Calculated properties

Within r2SCAN+rVV10, YSi2(10-11) [P6/mmm] on Pd(110) [Fm-3m] is found to have an interfacial work of separation of 4.24 J m⁻², a smallest cross-interface atomic separation of 2.25 Å and a work function of YSi2 minus that of Pd of -0.74 eV. the IrO2(110)/Ag(001) interface was studied in r2SCAN+rVV10, where its interfacial work of separation equals 1.84 J m⁻², its effective work of adhesion min(W_sep, 2γ_metal) equals 1.84 J m⁻², its wetting angle equals 65 deg and its metal–substrate distance equals 1.54 Å. the MgO(001)/Be(0001) interface was studied in r2SCAN+rVV10 (remark: this method failed a lab check: a work of adhesion's change between two substrates), where its interfacial work of separation equals 0.42 J m⁻², its effective work of adhesion min(W_sep, 2γ_metal) equals 0.42 J m⁻² and its wetting angle equals 142 deg. I4/mmm WSi2(110) on Pbca PdS2(001) was studied in r2SCAN+rVV10 (remark: this method failed a lab check: work of separation), where its interfacial work of separation equals 1.37 J m⁻².